Calculated properties

formula & symmetry & system & theory & result \\
\hline
single Mn atom on a freestanding h-BN sheet, one layer thick, with a divacancy & - & where the adatom comes to rest & r2SCAN+rVV10 & net atomic charge of Mn from Bader analysis 1.18 e; Hirshfeld magnetic moment of Mn 4.15 μB; total spin magnetic moment 5 μB; minimum Mn–N separation 1.87 Å; minimum Mn–B separation 2.19 Å \\
aluminum nitride & P6$_3$mc & Mn substituting for Al at a prismatic stacking fault (PSF) on (11$\bar{2}$0), fault vector 1/2[1$\bar{1}$01], defect charge q = -1 & DFT (r2SCAN) & QTAIM charge of Mn in the site adjacent to the fault plane 1.27 e; nearest-neighbor distance of Mn on the site nearest the fault plane 2.007 Å; manganese Bader net charge away from the fault (bulk-like site) 1.29 e; shortest bond length of Mn in the bulk-like region away from the fault 2.054 Å \\
TiSi2 & Fddd & interstitial Mn & DFT (r2SCAN) & q$_{Bader}$(Mn) -1.29 e; atomic magnetic moment of manganese 0.0 μB; Ω$_{rel}$ 18.2 Å³; nearest Mn–Si separation 2.08 Å; nearest Mn–Ti separation 2.41 Å \\
isolated Mn atom on substrate-free 1T-ZrS$_2$ single layer with a cross-layer S vacancy pair on nearest-neighbour top and bottom sites & - & where the adatom comes to rest & r2SCAN+rVV10 & net atomic charge of Mn from Bader analysis 0.22 e; minimum Mn–S separation 2.32 Å; minimum Mn–Zr separation 2.85 Å \\
aluminum & Fm$\bar{3}$m & substitutional Mn dopant, periodic simulation cell of 108 sites & DFT (r2SCAN) & q$_{Bader}$(Mn) -0.35 e; nearest Mn–Al separation 2.78 Å; offset Δr(Mn) from the lattice site 0.00 Å; nearest-neighbour coordination of manganese 12; Ω$_{rel}$ -4.8 Å³; average principal value of the force-dipole tensor -2.8 eV \\
single Mn atom on freestanding pristine monolayer 1H-WSe$_2$ & - & where the adatom comes to rest & r2SCAN+rVV10 & net atomic charge of Mn from Bader analysis 0.64 e; Hirshfeld magnetic moment of Mn 5.28 μB; total spin magnetic moment 5 μB; minimum Mn–Se separation 2.64 Å \\
isolated Mn atom on substrate-free 1T-HfSe$_2$ single layer with a cross-layer Se vacancy pair on nearest-neighbour top and bottom sites & - & where the adatom comes to rest & r2SCAN+rVV10 & net atomic charge of Mn from Bader analysis 0.09 e; Hirshfeld magnetic moment of Mn 4.03 μB; total spin magnetic moment 3 μB; minimum Mn–Se separation 2.48 Å; minimum Mn–Hf separation 2.79 Å \\
single Mn atom on suspended single-layer 1H-MoTe$_2$ with one V_Te in the top face & - & adsorption from the upper side, relaxed & r2SCAN+rVV10 & net atomic charge of Mn from Bader analysis 0.49 e; Hirshfeld magnetic moment of Mn 4.11 μB; total spin magnetic moment 3 μB; minimum Mn–Mo separation 2.66 Å \\
ruthenium aluminide & Pm$\bar{3}$m & Mn substituting for Al at the (112) antiphase boundary, R = 1/2[11$\bar{1}$], after in-plane sliding away from the ideal structure & DFT (r2SCAN) & QTAIM charge of Mn in the site adjacent to the fault plane 0.40 e; nearest-neighbor distance of Mn on the site nearest the fault plane 2.531 Å; manganese Bader net charge away from the fault (bulk-like site) 0.73 e; shortest bond length of Mn in the bulk-like region away from the fault 2.571 Å; V$_{rel}$ (far from the fault) -0.2 Å³ \\
copper & Fm$\bar{3}$m & brittle cleavage along a (111) sheet of Mn solutes occupying Cu lattice sites, Γ_Mn = 4.52 nm⁻² (1 per 4 primitive 2D cells), cell charge q = 0, cut between atomic planes spaced by 2.06 Å, post-cleavage state with Mn on the geometry-optimized surface & DFT (r2SCAN) & q$_{Bader}$(Mn) 0.66 e; nearest Mn–Cu separation 2.542 Å; vertical position of Mn with respect to the outermost host atom (positive outward) 0.28 Å; atomic magnetic moment of manganese 4.03 μB \\
single Mn atom on freestanding pristine monolayer 1H-NbS$_2$ & - & where the adatom comes to rest & rev-vdW-DF2 & net atomic charge of Mn from Bader analysis 0.93 e; Hirshfeld magnetic moment of Mn 3.64 μB; total spin magnetic moment 4.5 μB; minimum Mn–S separation 2.20 Å; minimum Mn–Nb separation 3.00 Å \\